Mo2WNb in Immm, no. 71, (010) surface plane, 9.0 Å thin film / r2SCAN+rVV10 / work function 4.68 eV
Rh3CoGa4 in P4/mmm, neutral Rh vacancy (14-fold site), 32-atom cell / PBEsol / mean radial shift ⟨Δr⟩ of the defect's first neighbours (negative if inward) -0.040 Å / maximum atomic displacement in the host lattice 0.090 Å
Sn5Rh3Y2 in Cmc21, no. 36, Cd incorporated on the Sn sublattice (site 2 of 5), 5% Cd-doped / r2SCAN / mean density of states in a window of roughly ±0.4 eV centred on E_F 0.428 states/eV per atom
Ta6AlGe in Pm-3 / OFR2 / mean density of states in a window of roughly ±0.4 eV centred on E_F 1.056 states/eV per atom
Zn2Cd2S3Te in R3m, no. 160, Se incorporated on the Te sublattice, 1 of 4 replaced / r2SCAN / calculated max. energy gap near E_F 0.303 eV / calculated gap between the highest occupied and lowest unoccupied levels 0.303 eV
Co4TaTi3Si4 in Pmm2, no. 25 / HSE06 / mean density of states in a window of roughly ±0.4 eV centred on E_F 0.443 states/eV per atom
CaSrBa2 in P4mm, no. 99, (110) surface plane, 13.5 Å thin film / PBEsol / mean density of states in a window of roughly ±0.2 eV centred on E_F 1.447 states/eV per atom
Zr4GeSi in P4/mcc, no. 124 / PET-OMat-S (machine-learned potential) / polycrystalline shear modulus in the Voigt-Reuss-Hill approximation 86.92 GPa / isotropic Young's modulus in the Voigt–Reuss–Hill (VRH) scheme 210.5 GPa / elastic constant C11 220.3 GPa / elastic constant C12 65.37 GPa / elastic constant C13 72.05 GPa / elastic constant C33 232.3 GPa
iron in P6/mmm, no. 191, (11-20) surface plane, 7.6 Å thin film / MGGAC / mean density of states in a window of roughly ±0.2 eV centred on E_F 0.912 states/eV per atom / spin polarisation of the electronic states near the Fermi level -74.13 % / maximum atom-resolved spin moment 2.856 Bohr magnetons
AlCuNiIr in F-43m, no. 216, (110) surface plane, 8.2 Å thin film / PBEsol / work function 4.96 eV
GaAgSc in P-62m, no. 189, (10-10) surface plane, 19.2 Å thin film / PBEsol / work function 3.92 eV
InPt9Ti2 in P4/mmm, no. 123, Mo incorporated on the Ti sublattice, 1 of 4 replaced / r2SCAN / lattice constant a 3.948 Å / lattice constant c 11.92 Å / average distance from the impurity site to the 12 nearest atoms 2.767 Å / lattice volume change on a per-atom basis 0.387 %
W4Al in I4/m, no. 87 / r2SCAN / lattice constant a 7.014 Å / lattice constant c 3.181 Å / mass per unit volume 16.18 g cm⁻³ / avg. NN distance r_NN 2.686 Å / average distance d_avg from Al to the 14 nearest atoms 2.917 Å
TiGeO4 in Cm, neutral O vacancy (site 7 of 8), 36-atom cell / HSE06 / calculated max. energy gap near E_F 2.941 eV / calculated gap between the highest occupied and lowest unoccupied levels 2.941 eV
Ni3Ta2Ge in P63/mmc, no. 194, (10-10) surface plane, 4.2 Å thin film / HSE06 / calculated E_gap 0.00 eV
RuZr2Ge2 in P4/mbm, no. 127 / r2SCAN+D3(BJ) / E_f -0.85 eV per atom
AlInAg2Sc4 in R-3m, no. 166, (10-10) surface plane, 5.6 Å thin film / PBEsol / mean density of states in a window of roughly ±0.2 eV centred on E_F 1.111 states/eV per atom
Zn3TeSe2 in I212121 / SevenNet-l3i5 (machine-learned potential) / transverse acoustic velocity v_T in polycrystalline form 2.027 km/s / θ_D from the mean sound velocity 237.0 K
ZnIrMg6 in I4/mmm, no. 139, Pt incorporated on the Ir sublattice, 11.1% Pt-doped / TM / mean density of states in a window of roughly ±0.4 eV centred on E_F 0.317 states/eV per atom
wolframite-type gallium tantalate in P2/c, no. 13, Bi incorporated on the Ga sublattice, 1 of 4 replaced / r2SCAN+D3(BJ) / ΔE_sub 3.19 eV
Cu4Ag5 in Fmm2, no. 42, (010) surface plane, 11.8 Å thin film / EAM (force field) / specific surface energy 0.99 J/m²
copper barium tin sulfide in P3121, no. 152 / r2SCAN / E_f -0.99 eV per atom
GaBN2 in Amm2, no. 38 / PET-OMat-S (machine-learned potential) (remark: doubtful: it includes the strain energy of another functional's geometry) / ΔH_mix relative to BN (P-6m2) and GaN (P-6m2) 185.2 meV/atom
NbTi2B4 in Immm, no. 71, Sn incorporated on the Nb sublattice, 1 of 5 replaced / HSE06 / ΔE_sub 6.71 eV